DFT results

Crystal  Space group  Case  Method  Calculated band gap [eV]  lab value
TaTiNb4Si4 (tantalum titanium niobium silicide)  P4/m  biaxially strained by -0.5% in the (001) plane  TPSS  0.00  -
ScSe2 (scandium selenide)  P-1  -  LDA  0.00  -
ZnSnSb2  I-42d  -  HSE  0.48  band gap 0.4 eV (chalcopyrite, 298 K)
Tl2CdZnF6 (thallium cadmium zinc fluoride)  P4/mmm  under biaxial strain of +2.4% in the (001) plane, other dimensions fixed  r²SCAN  4.28  -